DFT results

orthorhombic TiPdPt4 intermetallic (space group Cmmm); r²SCAN; Bader partial charge averaged over Ti sites 1.70 e; Bader partial charge averaged over Pd sites -0.18 e; Bader partial charge averaged over Pt sites -0.38 e
monoclinic lanthanum palladium silicide La2Pd2Si (space group C2/c); r²SCAN; Bader partial charge averaged over La sites 1.40 e; Bader partial charge averaged over Pd sites -0.99 e; Bader partial charge averaged over Si sites -0.82 e
orthorhombic Sc2RhPdAl4 intermetallic (space group Amm2); r²SCAN; Bader partial charge averaged over Sc sites 1.57 e; Bader partial charge averaged over Rh sites -3.75 e; Bader partial charge averaged over Pd sites -3.31 e; Bader partial charge averaged over Al sites 0.98 e
Sc7BBr12 (space group R-3); r2SCAN+rVV10; Bader partial charge averaged over Sc sites 1.63 e; Bader partial charge averaged over B sites -2.58 e; Bader partial charge averaged over Br sites -0.74 e